Computed values

N on Si's site at the perfect screw dislocation in SiC (space group F-43m) (Burgers vector 1/2⟨110⟩, line along ⟨110⟩, core structure: glide set, reconstructed with a double period, one defect per 12.3 Å of line) was studied in HSE06 on r²SCAN geometries (remark: not checked against measurements), where its 0/-1 charge-state transition energy in the bulk crystal, away from the dislocation, referenced to the bulk valence band edge equals 2.19 eV.

Within r2SCAN, Li interstitial at the c-screw threading dislocation of aluminium nitride (space group P6_3mc) (b = [0001], line direction [0001], lowest-energy core found, one defect every 10.0 Å along the line) (remark: not checked against measurements) is found to have a (+1/-1) transition level above the bulk valence band maximum for the defect at the dislocation core of 2.63 eV.

Ge_As substitutional defect in the As core of a 60° full dislocation in gallium monoarsenide (space group F-43m) (Burgers vector 1/2⟨110⟩, line along ⟨110⟩, glide plane (111), core structure: glide set, with a 5/7 ring and a single period, one defect per 16.0 Å of line) was studied in HSE06 on r²SCAN geometries (remark: not checked against measurements; includes the potential of a charged line, which depends on the cell), where its (+1/-1) transition level above the bulk valence band maximum for the defect at the dislocation core equals 0.94 eV.

Si-site Cr impurity at the 90-degree Shockley partial dislocation in elemental silicon (space group Fd-3m) (Burgers vector 1/6⟨112⟩, line along ⟨110⟩, glide plane (111), core structure: glide set, with the single-period reconstruction, one defect per 15.4 Å of line) was studied in r2SCAN (remark: not checked against measurements), where its (0/-1) transition level above the bulk valence band maximum for the defect at the dislocation core equals 0.26 eV and its 0/-1 charge-state transition energy in the bulk crystal, away from the dislocation, referenced to the bulk valence band edge equals 0.77 eV.